DFT results

In$_{3}$Tl$_{2}$I$_{5}$ (space group C2/m) / r2SCAN+rVV10 / field gradient Vzz (Tl) -0.35 ×10²¹ V/m² / field gradient's asymmetry (Tl) 0.59
Pt$_{5}$FeAs (space group P4/mmm) / r2SCAN meta-GGA / field gradient Vzz (Fe) -1.15 ×10²¹ V/m² / field gradient's asymmetry (Fe) 0.97 / field gradient Vzz (As) 1.43 ×10²¹ V/m² / field gradient's asymmetry (As) 0.05 / quadrupole coupling size (As) 10.7 MHz / highest NQR line (As) 5.37 MHz
RbPbMn2Cl8 (space group P-3) / r2SCAN+U+rVV10 / field gradient Vzz (Rb) 1.42 ×10²¹ V/m² / field gradient's asymmetry (Rb) 0.00 / quadrupole coupling size (Rb) 4.60 MHz / highest NQR line (Rb) 2.30 MHz / field gradient Vzz (Pb) -5.17 ×10²¹ V/m² / field gradient's asymmetry (Pb) 0.00
Pt$_{4}$RhTi (space group C2/m) / r2SCAN meta-GGA / field gradient Vzz (Ti) 1.40 ×10²¹ V/m² / field gradient's asymmetry (Ti) 0.68 / quadrupole coupling size (Ti) 8.38 MHz / highest NQR line (Ti) 1.71 MHz / field gradient Vzz (Rh) 2.51 ×10²¹ V/m² / field gradient's asymmetry (Rh) 0.79